Computed values

Hf2PtS3Se3, 2D form
functional: DFT-HSE06
cell parameter a: 3.672 angstrom
b-axis length: 18.48 angstrom
distance between the outermost atomic planes: 3.328 angstrom

MgGa2SiN4 (space group I-42m, #121)
functional: DFT-PBEsol
volume per atom: 11 Å³/atom